Calculated properties

With r2SCAN meta-GGA, we obtain for Ti2GaC in R-3m, rhombohedral a bulk elastic modulus of 148 GPa.
Calculations on La2PN in P2/c with r2SCAN meta-GGA yield a bulk elastic modulus of 55 GPa.
Calculations on Sr2PtZn2 in C2/m, monoclinic with r2SCAN meta-GGA yield a bulk elastic modulus of 40 GPa.
Calculations on MnCoNi4 in Pmmm with r2SCAN meta-GGA yield a bulk elastic modulus of 190 GPa.
Calculations on Pd4As in P-421c, tetragonal with r2SCAN meta-GGA yield a bulk elastic modulus of 163 GPa.
With r2SCAN meta-GGA, we obtain for Ca2Au2In3Ga in Cm, monoclinic a bulk elastic modulus of 66 GPa.
Calculations on La3Ni2In3 in C2/m, monoclinic with r2SCAN meta-GGA yield a bulk elastic modulus of 60 GPa.
Calculations on LaZn3Al in Cmme, orthorhombic with r2SCAN meta-GGA yield a bulk elastic modulus of 78 GPa.
Calculations on Sc6CoGa2 in P-62m with r2SCAN meta-GGA yield a bulk elastic modulus of 77 GPa.
Calculations on Ta2Se3 in C2/m, monoclinic with r2SCAN+rVV10 yield a bulk elastic modulus of 52 GPa.
With r2SCAN meta-GGA, we obtain for TaMo3Fe8 in P3m1 a bulk elastic modulus of 204 GPa.
With r2SCAN meta-GGA, we obtain for YSc2GaO in P4/mmm, tetragonal a bulk elastic modulus of 103 GPa.
Calculations on Pd8InSb2 in C2/m, monoclinic with r2SCAN meta-GGA yield a bulk elastic modulus of 140 GPa.
With r2SCAN meta-GGA, we obtain for MgRu4Sb12 in Im-3, cubic a bulk elastic modulus of 98 GPa.
Calculations on SrPt2GaAl in I-4m2, tetragonal with r2SCAN meta-GGA yield a bulk elastic modulus of 100 GPa.
With r2SCAN meta-GGA, we obtain for CaZn2GaAl in Imm2, orthorhombic a bulk elastic modulus of 67 GPa.